Calculated properties

Task: estimate the PBEsol result for bcc Au(110) (11.5 Å film).
Answer: average DOS within approximately ±0.2 eV of the Fermi level 0.309 states/eV per atom

Q: What does r2SCAN give for monoclinic ordered MgZnSi0.5Ge0.5S4 (C2/m, No. 12) (remark: doubtful: the gap is so narrow that the bands may be inverted)?
A: The orientationally averaged effective hole mass (harmonic average) is 1.106 m_0.

Task: estimate the PBEsol result for trigonal ordered W0.5Mo0.5Si(10-10) (P-3m1, No. 164) (10.7 Å film).
Answer: theoretical band gap 0.00 eV

Q: What does r2SCAN give for a neutral Ru vacancy (V_Ru) in tetragonal ZrRuNiSi2 (I-4m2, No. 119) (25-atom cell, from the pure elements)?
A: The defect formation enthalpy ΔHf is 1.43 eV.

Q: What does LDA give for Cl substituting for S (Cl_S) in shandite-type Ni3Sn2S2 (R-3m, No. 166) (1 in 8) (remark: doubtful)?
A: The average DOS within approximately ±0.4 eV of the Fermi level is 0.455 states/eV per atom.

Q: What does PBE+D3(BJ) give for orthorhombic ordered Sn0.5Si0.5O2(010) (Cmmm, No. 65) (13.0 Å film)?
A: The E_vac − E_CBM is 5.87 eV.

Task: estimate the BLYP result for orthorhombic Ru5Si3(100) (Pbam, No. 55) (10.4 Å film).
Answer: work function Φ 3.98 eV

Task: estimate the r²SCAN+D3(BJ) result for monoclinic HfSnSeS3 (C2/m, No. 12).
Answer: ΔHf -1.13 eV atom⁻¹